Calculated properties

| Compound | Case | Functional | Mean length of the stretching bonds [Å] | Cartesian force constant between the bond's two atoms (along the bond) [eV/Å²] | Hydrogen-bond length from H to O [Å] |
|---|---|---|---|---|---|
| SiO2(101) (α-cristobalite, 4.9 single silanols/nm²) | band of the O-H stretch of weakly hydrogen-bonded OH bonded to Si (the lower in wavenumber of 2 such; one mode per cell) at the reacting site before the step O-H* + BCl3 → O-BCl2* + HCl, 1.6 nm² cell | r2SCAN+rVV10 | 0.968 | 47.1 | 2.30 |